First-principles data

compound  space group  system  functional  remark  result
HfZrNi2GaSb  Fdd2  -  HSE06  -  formation energy -0.81 eV per atom
TaSi2C3  Cmc21  (110) surface, 14.8 Å film  r2SCAN+rVV10  -  surface energy 2.73 J/m²
Ti3Zn3N  Fd-3m  V substituting for Ti, 1 in 12  r2SCAN  -  density of states within about 0.4 eV of the Fermi level 0.647 states/eV per atom
Mo2S2SeTe  Cm  ultrathin sheet, 1 layer  r2SCAN  doubtful  electron affinity 4.33 eV
GaMgPd  Pnma  (010) surface, 6.3 Å film  r2SCAN  -  work function 4.09 eV
PbSn2HgTe4  P2/m  neutral Te-on-Sn antisite (site 1 of 2), 32-atom cell  PBEsol  -  density of states within about 0.4 eV of the Fermi level 0.342 states/eV per atom
GeTi2  I4/mmm  (001) surface, 7.1 Å film  HSE06  -  density of states within about 0.2 eV of the Fermi level 0.893 states/eV per atom
Al11Cu6GaIr6  Cm  far pair  r2SCAN  -  density of states within about 0.4 eV of the Fermi level 0.090 states/eV per atom
orthorhombic Ba2O4Si  Pnma  substitutional Sr impurity at the Ba site (SrBa) (7-fold site), 1 in 8  MACE-MPA-0 (machine-learned potential)  -  substitution energy -0.25 eV
RuV2  P-3m1  -  HSE12s  -  density of states within about 0.2 eV of the Fermi level 0.561 states/eV per atom; mean Fermi velocity 5.051 10⁵ m/s
Ni3In  Pm-3m  Cu substituting for In, 1 in 8  PBEsol  -  density of states within about 0.4 eV of the Fermi level 1.181 states/eV per atom; spin polarisation near the Fermi level -32.01 %; net spin moment of the cell 6.859 μB; largest spin moment on one atom 0.350 μB
MgO6Sc2V  P1  neutral O monovacancy (v_O) (site 1 of 6), 30-atom cell  PBEsol  doubtful  theoretical widest gap near the Fermi level 1.817 eV